Calculated properties

Within r²SCAN with a full core hole, an O atom (neighbours Ga at 1.96 Å (which has 5 O), Zn at 2.00 Å (4 O), In at 2.03 Å (5 O)) in amorphous InGaZnO4 of low density (5.24 g/cm³) (defect-free, quenched sample 2, 1 eV broadening, energy scale calibrated to ZnO's measured peak) (remark: not checked against measurements; a learned potential made the glass) is found to have an O K-edge absorption cross section at the 1st of 3 peaks of 0.69 Mb, a maximum cross-section σ_max of O K-edge absorption peak 2 of 3 of 0.77 Mb and an absolute height of the 3rd of 3 oxygen K-edge absorption peaks of 0.84 Mb.